- NbSe2Br2 (P-1): HSE06 calculated single-layer band gap 2.09 eV